## L10 PtZn (001) surface (P4/mmm, #123), terminated by a half layer of Zn, with Pt beneath
r2SCAN results
work function: 4.1 eV

## FeCo3 (Fm-3m), (100) surface, ending in 2 Co over FeCo
r2SCAN results
work function: 3.9 eV

## orthorhombic Cu2GeSe3 (101) surface (Imm2, #44), terminated by 2 Cu, with Ge beneath
r2SCAN results
work function: 4.7 eV

## Zn2Si2As3P (110) surface (C2, #5), terminated by a half layer of Zn, with As beneath
r2SCAN results
work function: 4.9 eV

## calcium copper zinc arsenide Ca3Cu2Zn2As4 (P-3m1, #164), (10-11) facet, terminated by Ca (out of CaAs), with Cu, As (out of CaAs) and As beneath
r2SCAN results
work function: 2.8 eV

## MoNiP8 (P-31c), (10-10) surface, ending in 2 P over 2 P and 2 Ni
r2SCAN results
work function: 5.2 eV

## copper germanide Cu7Ge (Fm-3m, #225), (110) facet, Cu3Ge-terminated, with 4 Cu beneath
r2SCAN results
work function: 4.5 eV

## Magnéli phase V5O9 (10-2) surface, terminated by a half layer of O, with 2 O and O beneath
r2SCAN results
work function: 4.9 eV

## TaGa3 (I4/mmm), (112) surface, ending in TaGa3 over TaGa3
r2SCAN results
work function: 4.4 eV

## Mn3ZnC (Pm-3m), (110) surface, ending in 2 Mn over MnZnC
r2SCAN results
work function: 3.9 eV

## ErZn12 intermetallic (I4/mmm, #139), (110) facet, terminated by a half layer of Zn, with 2 Zn and 2 Zn beneath
r2SCAN results
work function: 4.5 eV

## Mg13Ir3 intermetallic (R-3c, #167), (11-20) facet, terminated by 2 Mg, with Ir, 2 Mg and Mg beneath
r2SCAN results
work function: 3.5 eV